Compound, Symmetry, Case, Functional, Result
SnPb₅S₃Te₃, Cm, -, DFT (PBEsol), D_calc 7.731 g/cm3; ⟨d_NN⟩ 2.940 Å; lattice parameter along the a axis 22.57 Å; b-axis length 4.352 Å; c-axis lattice parameter 7.548 Å; lattice parameter β (conventional cell) 108.8 °
Sr₂Cu₂O₅, Pbam, -2% uniaxial strain along [001], r2SCAN meta-GGA, maximum distance from O to its first-shell neighbors 2.105 Å; average transverse strain 0.747 %